With r²SCAN, we obtain for Na4CrIr3S8 (R-3m) a principal EFG component Vzz at the Ir site of 8.49 ×10²¹ V/m² and an iridium electric field gradient (EFG) asymmetry parameter of 0.95.
Calculations on Pd3Au2Sn8 (Cmmm) with r²SCAN yield a principal EFG component Vzz at the Au site of 2.59 ×10²¹ V/m², a gold electric field gradient (EFG) asymmetry parameter of 0.67, a size of the Au NMR quadrupolar coupling CQ of 34.3 MHz and a highest pure quadrupole resonance frequency of gold of 18.4 MHz.
With r²SCAN, we obtain for SrCrIrO6 (P312) a principal EFG component Vzz at the Ir site of 12.0 ×10²¹ V/m², an iridium electric field gradient (EFG) asymmetry parameter of 0.66, a size of the Ir NMR quadrupolar coupling CQ of 237 MHz and a highest pure quadrupole resonance frequency of iridium of 127 MHz.
Calculations on BaAuScSe3 (P2_1/m, monoclinic) with r²SCAN+rVV10 yield a principal EFG component Vzz at the Au site of 12.7 ×10²¹ V/m² and a gold electric field gradient (EFG) asymmetry parameter of 0.17.
Calculations on NbPt2Cu (I4/mmm) with r²SCAN yield a principal EFG component Vzz at the Pt site of -4.58 ×10²¹ V/m² and a platinum electric field gradient (EFG) asymmetry parameter of 0.00.
With r²SCAN, we obtain for Ni6Pd2Pt (P4_2/mnm, tetragonal) a principal EFG component Vzz at the Pt site of 4.12 ×10²¹ V/m² and a platinum electric field gradient (EFG) asymmetry parameter of 0.27.
Calculations on RhPtAg (P4/nmm, tetragonal) with r²SCAN yield a principal EFG component Vzz at the Pt site of 3.07 ×10²¹ V/m² and a platinum electric field gradient (EFG) asymmetry parameter of 0.00.
Calculations on YMnIrGe2 (I-4m2) with r²SCAN yield a principal EFG component Vzz at the Ir site of 4.48 ×10²¹ V/m², an iridium electric field gradient (EFG) asymmetry parameter of 0.12, a size of the Ir NMR quadrupolar coupling CQ of 88.4 MHz and a highest pure quadrupole resonance frequency of iridium of 44.3 MHz.
Calculations on K3DyOs2O9 (P-3m1, trigonal) with r²SCAN yield a principal EFG component Vzz at the Os site of -1.30 ×10²¹ V/m², an osmium electric field gradient (EFG) asymmetry parameter of 0.00, a size of the Os NMR quadrupolar coupling CQ of 27.1 MHz and a highest pure quadrupole resonance frequency of osmium of 13.6 MHz.
Calculations on AuInZrTe3 (P2_1/m, monoclinic) with r²SCAN+rVV10 yield a principal EFG component Vzz at the Au site of 4.05 ×10²¹ V/m², a gold electric field gradient (EFG) asymmetry parameter of 0.42, a size of the Au NMR quadrupolar coupling CQ of 53.6 MHz and a highest pure quadrupole resonance frequency of gold of 27.6 MHz.
With r²SCAN, we obtain for La4Ir2Sn (Cmcm) a principal EFG component Vzz at the Ir site of 22.8 ×10²¹ V/m², an iridium electric field gradient (EFG) asymmetry parameter of 0.11, a size of the Ir NMR quadrupolar coupling CQ of 449 MHz and a highest pure quadrupole resonance frequency of iridium of 225 MHz.
Calculations on DyPtSi (Pnma, orthorhombic) with r²SCAN yield a principal EFG component Vzz at the Pt site of 15.9 ×10²¹ V/m² and a platinum electric field gradient (EFG) asymmetry parameter of 0.30.